First-principles data

We ran CHGNet 0.3.0 (machine-learned potential) on Y2TaN3O in Immm (at 15 GPa) and found that its volume is 12.7 Å³/atom.
When Zr3Cu4SiGe in P-6, no. 174 is calculated with PET-OMAD-S (machine-learned potential), the volume is 15.3 Å³/atom.